Calculated properties

Calculations on Au substituting for Pd (site 2 of 3) in YSc4Pd5 (space group P4/mmm) (1 in 20) with r²SCAN yield a substitution energy of 0.0 eV.

Calculations on the Ir_Rh defect in CuGeRh2 (space group Fm-3m, cubic) (1 of 16 replaced) with HSE yield a substitution energy of 0.7 eV.

Calculations on the Cl_Se defect in Se2Ti3 (space group I4/mmm, tetragonal) (1 of 10 replaced) with r2SCAN+D3(BJ) yield a substitution energy of 0.1 eV.

With HSE, we obtain for the B_C defect (next to 5 Hf and 1 Mo) in C4Hf3Mo (space group P-1, triclinic) (1 of 16 replaced) a substitution energy of 0.7 eV.

Calculations on Ge substituting for Si (next to 2 C) in Si4C (space group I41/amd) (1 in 40) with HSE yield a substitution energy of 0.4 eV.

With r2SCAN+SOC, we obtain for the Al_In defect in In3Rh2Sc3 (space group P-62m, hexagonal) (1 of 9 replaced) (remark: doubtful: it includes the strain energy of another functional's geometry) a substitution energy of 0.1 eV.

With r2SCAN+SOC, we obtain for the N_S defect (next to 3 Cu and 1 Ge) in Cu2GeS3 (space group Imm2, orthorhombic) (1 of 15 replaced) (remark: doubtful: it includes the strain energy of another functional's geometry) a substitution energy of 1.9 eV.

With r²SCAN, we obtain for Pd substituting for Cu (site 3 of 3) in ScHf2Cu9 (space group C2/m) (1 in 27) a substitution energy of -0.7 eV.

Calculations on Rb replacing K (site 1 of 2) in dipotassium diselenide (space group P-62m) (1/18 substitution) with r2SCAN+SOC (remark: doubtful: it includes the strain energy of another functional's geometry) yield a substitution energy of 0.1 eV.

With PET-OMat-S (machine-learned potential), we obtain for the Te_As defect (site 4 of 4) in As4GaIn7Sb4 (space group Pm, monoclinic) (1 of 8 replaced) a substitution energy of -0.2 eV.

Calculations on the Ni_Pd defect in 1T-PdSe2 (1 of 9 replaced) with GGA-PBEsol (remark: doubtful: it includes the strain energy of another functional's geometry) yield a substitution energy of 0.1 eV.

Calculations on the In_Sb defect in P2SbSr4 (space group I-42d, tetragonal) (1 of 4 replaced) with GGA-PBEsol yield a substitution energy of 0.9 eV.